When the band of the symmetric N-H stretch of NH2 bonded to two Rh (2 modes per cell) at the reacting site after the step N2H4 → NH2* + NH2* (N2H4 dissociates at its N-N bond) on clean (111) surface of rhodium (1.0 nm² cell) is calculated with r2SCAN+rVV10 (remark: not checked against measurements; the product may have lower forms), the integrated IR absorption intensity per cell, polarised along the surface normal is 3.0 km/mol.